DFT results

Task: estimate the HSE06 + SOC result for the junction between Si$_{0.46875}$Ge$_{0.5}$Sn$_{0.03125}$ and SiGe (Ge content 81.25%) (substrate: Si$_{0.5}$Ge$_{0.5}$(001)).
Answer: electron barrier from the first layer into the second 0.122 eV, hole barrier from the first layer into the second -0.205 eV, calculated first layer's gap 0.896 eV and calculated second layer's gap 0.812 eV

Task: estimate the r2SCAN+rVV10 result for P2$_1$2$_1$2$_1$ GeF$_2$(011) covered by Pa-3 PdSb$_2$(100).
Answer: shortest distance across 3.11 Å and interface dipole -0.353 eV

Q: What does DFT-r2SCAN give for the CoSi$_2$/Ge(110) contact?
A: The interface energy is 1.35 J/m².

Task: estimate the DFT-r2SCAN result for Cu with B in solid solution (600 K).
Answer: free energy of segregation to grain boundaries -1.45 eV, segregation energy at the deepest site -1.69 eV and volume added per dissolved atom 10.3 Å³

Q: What does r2SCAN+rVV10 with HSE06 band edges give for Pm-3n Nb3Ge(111) on P-3m1 HfSe2(0001) (remark: this method failed a lab check: a barrier's change between two metals on one substrate)?
A: The electron barrier is 0.179 eV and the hole barrier is 0.820 eV.

Task: estimate the r2SCAN with HSE06 band edges result for the WSi$_2$/InP(110) contact (remark: this method failed a lab check: a barrier's change between two contacts on one III–V crystal; this method failed a lab check: a barrier's change between two nitrides or other such compounds on Si or Ge).
Answer: electron barrier 0.198 eV and hole barrier 1.14 eV

Task: estimate the r2SCAN+rVV10 result for Fm-3m TiC(100) covered by C2/m TiO(20-1).
Answer: work of separation 4.30 J/m², shortest distance across 2.04 Å and contact potential -1.93 eV

Task: estimate the r2SCAN+rVV10 with HSE06 band edges result for the Fm-3m Pt(100)/I-42d MgSiAs$_2$(001) contact (remark: this method failed a lab check: a barrier's change between two metals on one substrate).
Answer: electron barrier 1.10 eV and hole barrier 0.659 eV

Task: estimate the r2SCAN+rVV10 result for Fm-3m CaS(100) covered by P4/nmm NdSF(001), fit 2.
Answer: work of separation 0.333 J/m², shortest distance across 3.17 Å and interface dipole 0.247 eV

Q: What does a dielectric-dependent hybrid + SOC give for the junction between AgNbO$_3$ and NaNbO$_3$ (substrate: CaHfO$_3$(001)) (remark: this method failed a lab check: barrier for electrons)?
A: The electron barrier from the first layer into the second is 0.249 eV.

Task: estimate the r2SCAN+rVV10 result for Fm-3m Cu(111) covered by Pnma PdSi(011).
Answer: work of separation 2.86 J/m², shortest distance across 2.20 Å and contact potential -0.0591 eV

Q: What does r2SCAN+rVV10 give for P-3m1 Ta$_2$C(0001) covered by P6$_3$/mmc PtSn(10-10)?
A: The work of separation is 3.27 J/m², the shortest distance across is 2.66 Å and the contact potential is -0.509 eV.

Task: estimate the r2SCAN+rVV10 result for R-3 ZnTiO$_3$(0001) covered by C2/m In$_2$Ge$_2$O$_7$(010).
Answer: work of separation 1.54 J/m², shortest distance across 1.90 Å and interface dipole 0.741 eV

Q: What does r2SCAN+rVV10 give for P6$_3$/mcm Y$_5$Si$_3$(10-10) covered by P6/mmm YB$_2$(10-11)?
A: The work of separation is 2.36 J/m², the shortest distance across is 2.02 Å and the contact potential is -1.07 eV.

Task: estimate the r2SCAN+rVV10 result for Fm-3m Pt(111) on Pnma Ca2Si(001) (remark: this method failed a lab check: work of separation).
Answer: work of separation 3.33 J/m²

Q: What does r2SCAN+rVV10 give for Pnma YCuS$_2$(100) covered by P6$_3$/mmc AuSn(10-10)?
A: The shortest distance across is 2.54 Å and the interface dipole is -0.257 eV.